| Compound | System | Theory | Remark | Result |
|---|---|---|---|---|
| amorphous In-Ga oxide (In:Ga = 1:1) | In atom (bonded to 4 O; to 5 O without the defect; 2.68 Å from the defect) at an O vacancy (charge +2; the missing O was bonded to 2 In and 1 Ga; nearest metals In at 2.1 Å, In at 2.7 Å, Ga at 3.0 Å, Ga at 3.0 Å and Ga at 3.2 Å) | HSE06 on r2SCAN geometries | such values missed their lab check, which had only other elements; a learned potential made the glass; includes a lasting rearrangement of the glass | QCC C_Q for In-115 -260 MHz |
| amorphous In-Zn oxide (In:Zn = 5:1) | In atom (bonded to 5 O at 2.09 to 2.20 Å), defect-free, quenched sample 3 | HSE06 on r2SCAN geometries | such values missed their lab check, which had only other elements; a learned potential made the glass | QCC C_Q for In-115 207 MHz |
| amorphous ternary oxide containing indium and gallium in a mole ratio of 3 to 1 | In atom (bonded to 4 O; to 5 O without the defect; 2.17 Å from the defect) at an O vacancy with one H 2.3 Å away (charge -1; as H on metal; the missing O was bonded to 4 In; the metals nearest to the vacant site are Ga at 1.6 Å, In at 2.2 Å, In at 2.3 Å, In at 2.6 Å and In at 3.7 Å) | LAK on r2SCAN geometries | such values missed their lab check, which had only other elements; a learned potential made the glass; it may ionize in a larger cell; metals trap two of the electrons, and in HSE06 such forms are almost never as stable as charge +1 | QCC C_Q for In-115 329 MHz |
| amorphous ternary oxide containing indium and gallium in a mole ratio of 2 to 1 | In atom (bonded to 5 O; to 6 O without the defect; 2.24 Å from the defect) at an O vacancy (charge 0; the missing O was bonded to 3 In; nearest metals In at 1.7 Å, In at 2.0 Å, In at 2.2 Å, In at 3.2 Å and In at 3.3 Å) | HSE06 on r2SCAN geometries | such values missed their lab check, which had only other elements; a learned potential made the glass; the sign means little, as η is near 1 | QCC C_Q for In-115 -238 MHz |
| amorphous In-Ga-Zn-O (In:Ga:Zn = 10:1:1) | In atom (bonded to 5 O at 2.06 to 2.17 Å), undefected host, quenched structure no. 5 | r²SCAN | such values missed their lab check, which had only other elements; a learned potential made the glass; the sign means little, as η is near 1 | QCC C_Q for In-115 -222 MHz; asymmetry η_Q of the quadrupole coupling tensor 0.99 |
| amorphous In-Ga-Zn-O (In:Ga:Zn = 3:1:1) | In atom (bonded to 6 O; 2.59 Å from the defect) at interstitial H (charge +1; as a hydroxyl; nearest metals In at 2.4 Å, Zn at 2.5 Å, Zn at 2.6 Å, In at 2.6 Å and In at 2.6 Å) | r²SCAN | such values missed their lab check, which had only other elements; a learned potential made the glass | QCC C_Q for In-115 138 MHz; asymmetry η_Q of the quadrupole coupling tensor 0.81 |
| amorphous In-Ga-Zn-O (In:Ga:Zn = 3:2:1) | In atom (bonded to 6 O at 2.11 to 2.39 Å), undefected host, quenched structure no. 8 | HSE06 on r2SCAN geometries | such values missed their lab check, which had only other elements; a learned potential made the glass | QCC C_Q for In-115 258 MHz |
| amorphous ternary oxide containing indium and zinc in a mole ratio of 2 to 1 | In atom (bonded to 5 O; to 6 O without the defect; 3.81 Å from the defect) at an O vacancy holding one H (charge +1; as H on metal; the missing O was bonded to 2 In and 2 Zn; nearest metals Zn at 1.8 Å, Zn at 2.0 Å, In at 2.1 Å, In at 3.0 Å and In at 3.7 Å) | LAK on r2SCAN geometries | such values missed their lab check, which had only other elements; a learned potential made the glass; includes a lasting rearrangement of the glass | QCC C_Q for In-115 -199 MHz |
| amorphous ternary oxide containing indium and zinc in a mole ratio of 1 to 1 | In atom (bonded to 5 O; 3.49 Å from the defect) at an O vacancy with one H 4.2 Å away (charge +1; as H on metal; the missing O was bonded to 3 In and 1 Zn; the metals nearest to the vacant site are In at 2.0 Å, In at 2.3 Å, In at 2.5 Å, Zn at 2.6 Å and Zn at 2.6 Å) | LAK on r2SCAN geometries | such values missed their lab check, which had only other elements; a learned potential made the glass | QCC C_Q for In-115 -161 MHz |
| amorphous In-Ga-Zn-O (In:Ga:Zn = 2:1:2) | In atom (bonded to 6 O; 3.98 Å from the defect) at an O vacancy (charge +2; the missing O was bonded to 2 In, 1 Ga and 1 Zn; nearest metals Ga at 1.6 Å, Zn at 2.1 Å, In at 2.6 Å, In at 2.8 Å and Zn at 3.4 Å) | LAK on r2SCAN geometries | such values missed their lab check, which had only other elements; a learned potential made the glass | QCC C_Q for In-115 -188 MHz |
| reduced-density amorphous InGaZnO4 (ρ = 5.24 g cm⁻³) | In atom (bonded to 6 O; 3.63 Å from the defect) at an O vacancy holding two H (charge 0; as two H on metals; the missing O was bonded to 1 In, 1 Ga and 1 Zn; nearest metals Ga at 1.7 Å, Zn at 2.0 Å, In at 2.6 Å, Zn at 3.0 Å and In at 3.6 Å) | LAK on r2SCAN geometries | such values missed their lab check, which had only other elements; a learned potential made the glass; includes a lasting rearrangement of the glass | QCC C_Q for In-115 191 MHz |
| amorphous ternary oxide containing indium and zinc in a mole ratio of 1 to 2 | In atom (bonded to 5 O; to 6 O without the defect; 2.62 Å from the defect) at an O vacancy with two H 4.1 and 4.2 Å away (charge 0; as two H on metals; the missing O was bonded to 4 In; the metals nearest to the vacant site are In at 2.3 Å, In at 2.6 Å, In at 2.6 Å, In at 2.8 Å and Zn at 3.0 Å) | HSE06 on r2SCAN geometries | such values missed their lab check, which had only other elements; a learned potential made the glass | QCC C_Q for In-115 374 MHz |
| amorphous In2O3 | In atom (bonded to 5 O; 3.23 Å from the defect) at an O vacancy holding two H (charge +2; as one H on metal and a hydroxyl; the missing O was bonded to 3 In; nearest metals In at 2.2 Å, In at 2.3 Å, In at 2.4 Å, In at 3.2 Å and In at 3.2 Å) | r²SCAN | such values missed their lab check, which had only other elements; a learned potential made the glass | QCC C_Q for In-115 -259 MHz; asymmetry η_Q of the quadrupole coupling tensor 0.58 |
| amorphous In-Ga-Zn oxide (In:Ga:Zn = 1:2:1) | In atom (bonded to 5 O at 2.00 to 2.39 Å), defect-free, quenched sample 5 | r²SCAN | such values missed their lab check, which had only other elements; a learned potential made the glass; the sign means little, as η is near 1 | QCC C_Q for In-115 409 MHz; asymmetry η_Q of the quadrupole coupling tensor 0.93 |
| amorphous In-Ga-Zn oxide (In:Ga:Zn = 5:1:6) | In atom (bonded to 5 O at 2.05 to 2.31 Å), defect-free, quenched sample 5 | r²SCAN | such values missed their lab check, which had only other elements; a learned potential made the glass | QCC C_Q for In-115 -232 MHz; asymmetry η_Q of the quadrupole coupling tensor 0.57 |
| amorphous ternary oxide containing indium and gallium in a mole ratio of 1 to 2 | In atom (bonded to 7 O; 3.20 Å from the defect) at an O vacancy holding two H (charge 0; as two H on metals; the missing O was bonded to 2 Ga; nearest metals Ga at 1.7 Å, Ga at 1.9 Å, Ga at 2.6 Å, In at 3.4 Å and In at 3.5 Å) | LAK on r2SCAN geometries | such values missed their lab check, which had only other elements; a learned potential made the glass; includes a lasting rearrangement of the glass | QCC C_Q for In-115 -74 MHz |